Ag$_{3}$AuIn$_{2}$(SO$_{4}$)$_{6}$ (P$\bar{1}$) | r2SCAN, quasi-harmonic to first order | mean linear thermal expansion at 300 K by r2SCAN 14.8 10⁻⁶/K | mean linear thermal expansion from 300 to 1000 K by r2SCAN 15.4 10⁻⁶/K | mean Grüneisen parameter at 300 K by r2SCAN 0.51 | thermal pressure coefficient at 300 K by r2SCAN 1.05 MPa/K
Na$_{3}$BiO$_{3}$(100) surface (I$\bar{4}$3m) | r2SCAN | ionization potential 4.46 eV